## monoclinic CsTi3O6 [Cm]
r2SCAN results
ΔEf: -3.09 eV atom⁻¹

## hexagonal Ga3Mo2S7 [P-6]
HSE06 with spin-orbit coupling results
HSE06 band gap including spin-orbit coupling: 1.95 eV
HSE06 spin-splitting energy ΔE at the VBM: 0.000 meV
HSE06 k-linear spin-splitting coefficient at the VBM: 0.00 eV Å
Rashba-like share of the spin pattern at the top of the valence band (HSE06 hybrid functional): 0.00 %
spin splitting at the bottom of the conduction band with the HSE06 hybrid functional: 17 meV
valley splitting at the valence band maximum (HSE06): 0.000 meV

## hexagonal Mo2GaN [P63/mmc]
r2SCAN results
ΔEf: -0.20 eV atom⁻¹

## tetragonal NaCa(BF4)(SO4) [I-4m2]
r2SCAN+rVV10 results
magnetic moment per atom: 0.00 μB per atom

## trigonal Tl2WO4 [P-3m1]
DD-r2SCANH with spin-orbit coupling results
smallest vertical gap relative to the band gap Eg, both from DD-r2SCANH: 0.22 eV

## triclinic K2NbMo7S16 [P1]
r2SCAN results
volume: 23.4 Å3/atom

## chalcopyrite AgInS2, chlorine incorporated on the sulfur sublattice
a hydrogen-like model (on r2SCAN+rVV10's band mass) results
remark: a hydrogen-like estimate
dopant donor ionization energy EC − ED: 0.02 eV
ionization energy of the deepest defect level, measured from the nearer band edge: 0.02 eV

## tetragonal HgZnSi2As4 [I-4]
DD-RSH-CAM with spin-orbit coupling results
calculated bandgap: 1.40 eV

## monoclinic La2Te3O12 [C2/c], (010) surface
r2SCAN results
surface energy per unit area: 0.56 J m-2

## monoclinic CuAlF6 [P21/c], (011) surface
HSE06, with the vacuum from r2SCAN+rVV10 results
HSE06 electron affinity of the most stable surface: 8.95 eV

## N-phase NaNbO3, (02-21) surface
PBEsol results
surface energy per unit area: 0.97 J m-2

## orthorhombic La3NTe [Cmcm]
r2SCAN+rVV10 results
ρ: 6.64 g/cm³
cohesive energy: 5.31 eV atom⁻¹
DOS at the Fermi level: 0.419 per eV per atom